Computed values

(110)-oriented Fe₅Pt₂Pd₂Ni surface (#99), 5.6 Å thick film by HSE12 => magnetic moment 1.91 μB/atom
Ce₂Pd₄CuGa₃ (#115) by MS0 (remark: doubtful: the cells may be in different spin or electronic states, so their differences needn't come from the stated change) => magnetic moment 0.21 μB/atom
La4NiPt5Mn2Si8 (Fmm2) by N12 => magnetic moment 0.26 μB/atom
PtPdNi2, (11-20) film, about 8 Å thick by optB88-vdW => magnetic moment 0.55 μB/atom
(001)-oriented Cu₄MnSe₄ surface (#121), 11.1 Å thick film by r2SCAN => magnetic moment 0.34 μB/atom
(112̄0)-oriented MnFe surface (#187), 7.3 Å thick film by PBEsol (remark: doubtful) => magnetic moment 0.63 μB/atom
CrCoP (Pnma) by TM => magnetic moment 0.63 μB/atom
FeRhCoGa (#216) by HSE06 => magnetic moment 1.25 μB/atom
(112̄0)-oriented Co₃PdNi₂ surface (#187), 7.6 Å thick film by HSE06 (remark: doubtful: the run may have ended in a false, metastable or unconverged electronic or spin state) => magnetic moment 1.38 μB/atom
CaMnOS (Cmc21) by LDA (remark: not the ground state) => magnetic moment 1.25 μB/atom
LiScTiRuO₆ (#4) by HSE06 => magnetic moment 0.20 μB/atom
(112̄0)-oriented EuCdPb surface (#186), 5.0 Å thick film by r2SCAN => magnetic moment 2.33 μB/atom
UTi2O6 (C2/m), (010) surface, 5.6 Å film by EV93 => magnetic moment 0.22 μB/atom
GdZnPO (R-3m), (11-20) surface, 5.8 Å film by r2SCAN => magnetic moment 1.75 μB/atom
IrCo2Al, (110) film, about 7 Å thick, with Ag for the outermost Al by PBEsol => magnetic moment 0.35 μB/atom
Cr4AuGaC2 (P-6m2), (11-20) surface, 4.3 Å film by r2SCAN => magnetic moment 0.90 μB/atom
Rh₃Sn₄, (100)-oriented film, ≈12 Å thick, Rh → Co substitution at the outermost Rh sites by r2SCAN => magnetic moment 0.31 μB/atom
Rh5CoAl4, (110) film, about 8 Å thick by r2SCAN => magnetic moment 0.32 μB/atom
(100)-oriented Fe₅O₈ surface (#12), 4.8 Å thick film by r2SCAN => magnetic moment 1.08 μB/atom
Rh₂Co₃Ru (#2) by PBEsol => magnetic moment 0.81 μB/atom
Co3Al4 (R3m), (11-20) surface, 4.1 Å film by HSE06 => magnetic moment 0.79 μB/atom
MnAlTe₄ (#10), 2D sheet, 2L by optB88-vdW => magnetic moment 0.47 μB/atom
Y₂Sb, (001)-oriented film, ≈8 Å thick, Y → Er substitution at the outermost Y sites by PBEsol => magnetic moment 0.73 μB/atom
VSn₂TaTe₂Se₆ (#6) by rev-vdW-DF2 => magnetic moment 0.04 μB/atom
Fe₂B (#140) by PBEsol => magnetic moment 1.08 μB/atom [observed: saturation moment per atom = 1.27 μB (extrapolated to 0 K)]
(010)-oriented Fe₂GeO₅ surface (#63), 9.8 Å thick film by HSE12s => magnetic moment 1.25 μB/atom
MnRuNiGa (#216) by HSE06 => magnetic moment 1.09 μB/atom
(101̄0)-oriented AgCrTe₂ surface (#166), 4.5 Å thick film by r2SCAN => magnetic moment 0.78 μB/atom
FePd₆Hg (#123) by PBEsol => magnetic moment 0.53 μB/atom
(010)-oriented Ir₂MnTe₆ surface (#12), 4.0 Å thick film by HSEsol => magnetic moment 0.35 μB/atom
CaMnSb₂ (#129) by mBEEF (remark: not the ground state) => magnetic moment 0.95 μB/atom
(100)-oriented HfFe₄Ge₂ surface (#136), 6.9 Å thick film by r2SCAN => magnetic moment 1.57 μB/atom